DFT results

With GGA-PBEsol, we obtain for substitutional N on the O site in wurtzite zinc(II) oxide (charge +1, 2 unpaired electrons) (remark: from a small supercell, whose images affect the defect strongly; sensitive to a small gap between the defect's levels) a minimum principal value of the onsite force-constant tensor Φii of the nitrogen atom of 11.2 eV/Å², an intermediate principal on-site spring constant k_mid of nitrogen of 13.3 eV/Å² and a maximum principal value of the onsite force-constant tensor Φii of the nitrogen atom of 14.0 eV/Å².